## monoclinic Cl6CoZn2 (C2/c, #15)
r²SCAN+U+rVV10 shifted to the HSE06 gap results
n at 589 nm along the indicatrix axis 36° from the crystallographic c axis: 1.76
refractive index n along [010] at λ = 589 nm: 1.77
principal refractive index at 589 nm (13° from a): 1.79

## monoclinic C10H10FN2O2V (C2/c, #15)
HSE results
computed smallest direct band-gap energy E_g,dir: 4.90 eV
computed band gap in the presence of spin-orbit coupling: 4.87 eV

## hexagonal CaIrMg (P-62m, #189)
r²SCAN results
interband ε_2 at 0.5 eV: 49
interband ε_2 at 0.75 eV: 43
interband ε_2 at 1 eV: 24
interband ε_2 at 1.25 eV: 31
interband ε_2 at 1.5 eV: 31
interband ε_2 at 2 eV: 15

## Pt5Ag (Cmmm)
r²SCAN results
shortest Pt–Pt bond length: 2.76 Å
minimum Pt–Ag interatomic distance: 2.79 Å

## triclinic CaCl8Co2Tl (P-1, #2)
r²SCAN+U+rVV10 results
energy separation to the next valence band of the same spin: 0.12 eV

## monoclinic CCa2Fe2P2 (C2/m, #12)
r²SCAN results
DOS at E_F: 0.23 per eV per atom

## rhombohedral Ni2PdPtTe6 (R3, #146)
r²SCAN results
magnetisation μ_0M: 0.001 T
spin polarisation at the Fermi level: -1 %

## C4H4CdN4O6 (P21/c)
r²SCAN+rVV10 shifted to the HSE06 gap results
refractive index n (λ → ∞): 1.71
ε_∞: 2.92
index of refraction at 589 nm: 1.74
zero-frequency electronic birefringence Δn(0): 0.141
refractive-index anisotropy at 589 nm: 0.152
Abbe value: 33